Computed values

free film of α-PbO2-type (Pbcn) TiO2, with water at a chemical potential of -1.5 eV from a free molecule's energy at 0 K, from bulk and surface energies alone | LDA on r2SCAN+rVV10 geometries (remark: the same calculation in r2SCAN+rVV10 missed its lab check; probably wrong, as the bulk phases come out in the wrong order) | thickness above which it is more stable than the rutile (P42/mnm) phase (at that phase's density): 2.0 nm